{"formula": "YNb3O6", "sg": "P6322", "xc": "HSE06", "computed direct gap Eg^dir [eV]": 2.22, "bandgap calculated with spin–orbit coupling (SOC) [eV]": 2.17, "crystal density [g/cc]": 6.11, "energy above the convex hull of competing phases [meV per atom]": -46}
{"formula": "orthorhombic strontium calcium manganese oxide (Sr2CaMn6O9)", "sg": "Immm", "xc": "r2SCAN+U", "crystal density [g/cc]": 4.95, "energy above the convex hull of competing phases [meV per atom]": 35}
{"formula": "chalcopyrite CuBSe2", "xc": "r2SCAN", "ε∞ (r2SCAN)": 8.83}
{"formula": "V2SnC MAX phase", "sg": "P63/mmc", "xc": "r2SCAN, from the Fermi surface", "mean plasma energy ħω_p [eV]": 4.63}